Computed values

When ordered Hf0.5Ti0.5Pd2O6 (C2/m) is calculated with SCAN (remark: doubtful: it includes the strain energy of another functional's geometry), the energy of mixing from TiPd2O6 and HfPd2O6 in the P-31m structure is 7.383 meV/atom.